formula, space group, system, functional, result
Li3NaO, "R3m, #160", -, r²SCAN, bulk resistivity at room temperature 12.0 uOhm cm
SnPbTlTe3, "P3m1, #156", -, isotropic Eliashberg theory in PBEsol, isotropic Eliashberg T_c 3.7 K
CsNbMoO6, Ima2, -, HSE, electronic contribution to the dielectric constant 4.14; frequency of the lowest-lying optic mode at the zone centre 44 cm-1; highest phonon frequency at Γ with the non-analytical term correction 990 cm-1
GaMgCa, "P-62m, #189", -, r²SCAN, E_f -0.40 eV/atom
LiScIn2Br6, Fm-3m, -, r²SCAN+rVV10, density ρ 4.37 g/cm³; E_hull (compound itself excluded from the hull) 34 meV atom⁻¹; cohesive energy per atom 3.39 eV/atom
ScLi2H4, "R-3m, #166", -, r²SCAN, mean atomic volume 9.3 Å^3/atom
Ni4Re, "I4/m, #87", -, GGA-PBE, total magnetic moment per atom 0.00 Bohr magnetons per atom
MgMn2H, I-4m2, -, r²SCAN, mean atomic volume 13.3 Å^3/atom
IrLu2H2, "I4/mmm, #139", -, r²SCAN, total magnetic moment per atom 0.00 Bohr magnetons per atom
AlAuGeTe3, "R3m, #160", -, derived from perturbation theory for the dielectric response (r²SCAN), largest principal refractive index 5.01; mean Born dynamical charge on Ge 5.23 e
Cd2CaN, "P4/nmm, #129", -, GGA-PBE, E_f -0.30 eV/atom
L12 PbPt3, -, -, isotropic Eliashberg theory in r²SCAN, r2SCAN-based critical temperature within the isotropic Migdal–Eliashberg formalism 0.0 K
Ta4CaO11, "P6_322, #182", -, r²SCAN, K_0 189 GPa
ZnCdGe2O6, "R3, #146", "temperature: 300, carriers: electrons, doping: 19", r²SCAN's bands with HSE06's correction to the gap (without spin-orbit coupling), computed E_CBM − E_VBM of the bands used 3.82 eV
Ga5IrU, "P4/mmm, #123", -, GGA-PBEsol, total magnetic moment per atom 0.00 Bohr magnetons per atom
AlZnHf, "Imma, #74", -, r²SCAN, density ρ 9.08 g/cm³; E_hull (compound itself excluded from the hull) -5 meV atom⁻¹; cohesive energy per atom 4.24 eV/atom; total DOS at the Fermi energy 0.60 per eV per atom
LaTe2O5Cl, "P-1, #2", -, r²SCAN, electronic contribution to the dielectric constant 4.22
RuMg2SrH8, "P-3m1, #164", -, r²SCAN, E_f -0.50 eV/atom
WScC2, "P6_3/mmc, #194", -, anisotropic Eliashberg theory in PBEsol, T_c obtained by solving the anisotropic Eliashberg equations 34.2 K
TaAlMg2O6, "R3, #146", temperature: 300, "Boltzmann equation in PET-MAD, on a structure that the potential relaxed and DFT didn't", "isotropic average of the lattice thermal conductivity κ_l at 300 K from MLP-based BTE calculations 8.46 W/(m K); maximum directional lattice thermal conductivity κ_lat at T = 300 K (BTE with MLIP force constants) 8.81 W/(m K); lattice contribution to the thermal conductivity at 300 K, minimized over direction (Boltzmann equation, ML interatomic potential) 7.77 W/(m K); κ_L,max/κ_L,min at 300 K (MLIP, BTE) 1.13; directionally averaged lattice thermal conductivity κ_L of the isotopically pure crystal at 300 K from the phonon BTE with an ML potential 8.52 W/(m K); avg. phonon linewidth/frequency (300 K, BTE, ML potential) 1.4 %"
CaIn2P2, P63/mmc, -, r²SCAN+rVV10, effective hole mass m_h* along the direction of largest mass 0.80 m_0; energy separation between the highest and second-highest valence bands at the VBM k-point 1.00 eV; minimum CB to CB+1 separation ΔE_min around the CBM 0.11 eV; smallest energy separation to the next band among states near the valence band maximum 0.90 eV; average effective mass of the heavier carrier 0.30 m_0; contrast between electron and hole directions 6.0
Al2BaSi2O8, "R-3, #148", -, HSE, computed E_g^dir 6.98 eV
TlAsO3, "R-3, #148", -, r²SCAN+rVV10, effective mass of electrons 0.88 m_0
NbSiSb, "P4/nmm, #129", -, vdW-DF-cx, mean atomic volume 18.1 Å^3/atom
RbAuBr3, C2/m, -, r²SCAN+rVV10 with independent particles and HSE06's gap, high-frequency dielectric constant ε_∞ in the independent-particle approximation 9.19; spread in the absorption edge across light polarizations 0.81 eV
CdCuCsTe2, "I-4m2, #119", -, HSE, computed E_g^dir 2.15 eV
InTa5Zr2, "P4/mmm, #123", -, GGA-PBEsol, total magnetic moment per atom 0.00 Bohr magnetons per atom
ZrAl3ZnN5, "R3m, #160", -, r²SCAN+rVV10, E_f -1.45 eV/atom
CdCsSbSe3, "Cc, #9", -, r²SCAN+rVV10, total magnetic moment per atom 0.00 Bohr magnetons per atom
Sn2BF4Cl3, "P31m, #157", -, r²SCAN+rVV10, E_f -2.13 eV/atom
Cu2LaSrO6, "Fm-3m, #225", "wavelength: 633, thickness: 10", r²SCAN, minimum plasma energy over polarizations 4.67 eV; ratio of the second-largest to the largest principal plasma energy 1; transparency bandwidth above the lowest plasmon energy 1.33 eV; reflectance R at λ = 633 nm 53 %; localised surface plasmon Q factor (−ε_1/ε_2) for 633 nm light 0.60; L* colour parameter 78
Be2Pd3Ba, "P6/mmm, #191", -, r²SCAN, E_f -0.54 eV/atom